DFT results

compound  case  theory  remark  result
Zn at an Al site of the [001] Σ5 (310) symmetric tilt grain boundary in θ-CuAl2  one solute per 0.91 nm² of boundary area  RPBE  not checked against measurements  E_seg,min (from a substitutional site in bulk CuAl2, negative if bound) -0.17 eV
P substituting for Al at the coincidence interface of Al-terminated θ-CuAl2(001) with Ta-terminated WC-type TaN(0001)  substituting on the most open Al site, one solute atom per 1.08 nm², matched at 3:15 surface cells, rotated by 15°, TaN strained by 0.1% and -3.7%  r²SCAN  not checked against measurements; an idealized interface, with no sites tried inside the TaN  E_seg relative to a substitutional site in bulk CuAl2 (negative if bound) -0.45 eV
Ge substituting for Cu at the Al-terminated θ-CuAl2(001)/bilayer graphene coincidence interface  1 solute per 1.08 nm², 3:20 surface-cell coincidence, twist 15°, graphene strain 3.5% and -0.4%  r²SCAN+rVV10  not checked against measurements; an idealized interface, with no sites tried inside the graphene  E_seg,min (from a substitutional site in bulk CuAl2, negative if bound) -0.40 eV